DFT results

compound & symmetry & measured & method & result \\
\hline
TlAl3(BO3)4 & R32 & - & r²SCAN shifted to the HSE06 gap & n$_{o}$(589 nm) 1.90; refractive index n in the crystallographic c direction at λ = 589 nm 1.78 \\
TaLiSeS & P6$_{3}$mc & - & r²SCAN shifted to the HSE06 gap & n$_{o}$(589 nm) 4.96; refractive index n in the crystallographic c direction at λ = 589 nm 3.18 \\
MnSb$_{2}$O$_{6}$Te & C2/c & - & r²SCAN+U shifted to the HSE06 gap & refractive index for 589 nm light polarised parallel to the b-axis 2.21; index of refraction at 589 nm for light polarized 37° from the c-axis 2.24; n(589 nm) at 49° from the a axis 2.31 \\
CoAgS$_{2}$ & R3m & - & r²SCAN shifted to the HSE06 gap & n$_{o}$(589 nm) 4.63; refractive index n in the crystallographic c direction at λ = 589 nm 5.06 \\
Ru2O3F3 & R-3 & - & r²SCAN shifted to the HSE06 gap & n$_{o}$(589 nm) 4.47; refractive index n in the crystallographic c direction at λ = 589 nm 2.96 \\
LiCaNpN3 & P21/m & - & r²SCAN shifted to the HSE06 gap & index of refraction at 589 nm for light polarized 31° from the c-axis 2.43; n(589 nm) at 44° from the a axis 2.78; refractive index for 589 nm light polarised parallel to the b-axis 3.09 \\
C7H12N2O2 & P-1 & - & r²SCAN+rVV10 shifted to the HSE06 gap & n(589 nm) at 41° from the a axis 1.55; 589 nm refractive index along an indicatrix axis inclined at 25° to b 1.64; index of refraction at 589 nm for light polarized 26° from the c-axis 1.74 \\
SnP$_{2}$S$_{6}$ & R3 & - & r²SCAN+rVV10 shifted to the HSE06 gap & n$_{o}$(589 nm) 2.88; refractive index n in the crystallographic c direction at λ = 589 nm 2.52 \\
K3Sc3MoO8 & C2/m & - & r²SCAN+U shifted to the HSE06 gap & n (λ = 589 nm, E nearly ⊥ ab) 1.88; n(589 nm) at 8° from the a axis 2.03; refractive index for 589 nm light polarised parallel to the b-axis 2.07 \\
Na3O(OH) & Ima2 & - & r²SCAN shifted to the HSE06 gap & n (E ∥ a, λ = 589 nm) 1.62; refractive index for 589 nm light polarised parallel to the b-axis 1.66; refractive index n in the crystallographic c direction at λ = 589 nm 1.66 \\
PtSrF$_{6}$ & R$\bar{3}$m & - & r²SCAN shifted to the HSE06 gap & n$_{o}$(589 nm) 1.66; refractive index n in the crystallographic c direction at λ = 589 nm 1.75 \\
C$_{6}$H$_{12}$MnN$_{8}$O$_{4}$ & P$\bar{1}$ & - & r²SCAN+rVV10 shifted to the HSE06 gap & refractive index at 589 nm nearly parallel to a* 1.69; 589 nm refractive index along an indicatrix axis inclined at 24° to b 2.06; index of refraction at 589 nm for light polarized 51° from the c-axis 3.05 \\
ZrSc$_{2}$K$_{2}$Se$_{6}$ & C2/m & - & r²SCAN+rVV10 shifted to the HSE06 gap & refractive index at 589 nm normal to the ab plane 2.48; n (E ∥ a, λ = 589 nm) 3.01; refractive index for 589 nm light polarised parallel to the b-axis 3.01 \\
Na$_{2}$Ba$_{3}$C$_{4}$N$_{8}$ & P2$_{1}$/c & - & r²SCAN shifted to the HSE06 gap & n(589 nm) at 3° from the a axis 1.82; n (λ = 589 nm, E nearly ⊥ ab) 1.94; refractive index for 589 nm light polarised parallel to the b-axis 2.03 \\
VO3 & C2/m & - & r²SCAN+rVV10 shifted to the HSE06 gap & refractive index for 589 nm light polarised parallel to the b-axis 2.08; n(589 nm) at 27° from the a axis 2.12; index of refraction at 589 nm for light polarized 31° from the c-axis 2.17 \\
Ba$_{3}$Sb$_{2}$P$_{4}$O$_{16}$ & C2/c & - & r²SCAN shifted to the HSE06 gap & refractive index at 589 nm nearly parallel to a* 1.76; index of refraction at 589 nm for light polarized 7° from the c-axis 1.80; refractive index for 589 nm light polarised parallel to the b-axis 1.81 \\
NiBiO$_{4}$ & I4$_{1}$md & - & r²SCAN+U shifted to the HSE06 gap & n$_{o}$(589 nm) 2.83; refractive index n in the crystallographic c direction at λ = 589 nm 4.31 \\
KVS$_{2}$O$_{8}$ & R$\bar{3}$ & - & r²SCAN+U shifted to the HSE06 gap & n$_{o}$(589 nm) 1.69; refractive index n in the crystallographic c direction at λ = 589 nm 1.68 \\
C$_{12}$H$_{14}$N$_{2}$O$_{3}$ & P$\bar{1}$ & - & r²SCAN+rVV10 shifted to the HSE06 gap & index of refraction at 589 nm for light polarized 48° from the c-axis 1.57; n(589 nm) at 51° from the a axis 2.00; 589 nm refractive index along an indicatrix axis inclined at 29° to b 2.60 \\
FrGa3Cl8 & C2/m & - & r²SCAN+rVV10 shifted to the HSE06 gap & refractive index for 589 nm light polarised parallel to the b-axis 1.74; n(589 nm) at 29° from the a axis 1.75; index of refraction at 589 nm for light polarized 35° from the c-axis 1.78 \\
CsPO$_{2}$F$_{2}$ & Pnma & - & r²SCAN shifted to the HSE06 gap & n (E ∥ a, λ = 589 nm) 1.46; refractive index for 589 nm light polarised parallel to the b-axis 1.51; refractive index n in the crystallographic c direction at λ = 589 nm 1.47 \\
NbK$_{2}$I$_{4}$Br$_{2}$ & C2/m & - & r²SCAN+rVV10 shifted to the HSE06 gap & refractive index for 589 nm light polarised parallel to the b-axis 2.29; index of refraction at 589 nm for light polarized 14° from the c-axis 2.37; n(589 nm) at 56° from the a axis 2.56 \\
SrMgSn(PO4)2 & P-1 & - & r²SCAN shifted to the HSE06 gap & 589 nm refractive index along an indicatrix axis inclined at 36° to b 1.73; index of refraction at 589 nm for light polarized 37° from the c-axis 1.74; n(589 nm) at 36° from the a axis 1.77 \\
Ce$_{3}$LaNa$_{4}$S$_{8}$ & R$\bar{3}$m & - & r²SCAN shifted to the HSE06 gap & n$_{o}$(589 nm) 2.17; refractive index n in the crystallographic c direction at λ = 589 nm 2.04 \\
Au2In2Se3S & C2 & - & r²SCAN+rVV10 shifted to the HSE06 gap & n(589 nm) at 8° from the a axis 3.09; refractive index for 589 nm light polarised parallel to the b-axis 3.13; n (λ = 589 nm, E nearly ⊥ ab) 3.33 \\
LuAlO3 & P63/mmc & LuAlO3 (Pnma): refractive index 1.94 (298 K, Ce-activated), refractive index 1.94 (single crystal, at 365 nm, Ce-activated) & r²SCAN shifted to the HSE06 gap & n$_{o}$(589 nm) 1.90; refractive index n in the crystallographic c direction at λ = 589 nm 1.85 \\
Rb2PtNp3O12 & R-3m & - & r²SCAN shifted to the HSE06 gap & n$_{o}$(589 nm) 2.30; refractive index n in the crystallographic c direction at λ = 589 nm 2.40 \\
RhBa$_{4}$AsI$_{2}$ & P2/m & - & r²SCAN+rVV10 shifted to the HSE06 gap & refractive index for 589 nm light polarised parallel to the b-axis 3.26; refractive index at 589 nm normal to the ab plane 3.40; n (E ∥ a, λ = 589 nm) 4.01 \\
C$_{14}$H$_{10}$N$_{4}$O$_{6}$S & P$\bar{1}$ & - & r²SCAN+rVV10 shifted to the HSE06 gap & 589 nm refractive index along an indicatrix axis inclined at 30° to b 1.90; n(589 nm) at 26° from the a axis 2.24; index of refraction at 589 nm for light polarized 17° from the c-axis 2.86 \\
MgBaSi & Pnma & - & r²SCAN shifted to the HSE06 gap & n (E ∥ a, λ = 589 nm) 4.32; refractive index for 589 nm light polarised parallel to the b-axis 3.80; refractive index n in the crystallographic c direction at λ = 589 nm 4.10 \\
AgScS2 & R3m & - & r²SCAN shifted to the HSE06 gap & n$_{o}$(589 nm) 2.82; refractive index n in the crystallographic c direction at λ = 589 nm 2.94 \\
C$_{9}$H$_{4}$ClErN$_{2}$O$_{8}$ & P$\bar{1}$ & - & r²SCAN+rVV10 shifted to the HSE06 gap & n(589 nm) at 13° from the a axis 1.61; 589 nm refractive index along an indicatrix axis inclined at 16° to b 1.91; index of refraction at 589 nm for light polarized 32° from the c-axis 2.12 \\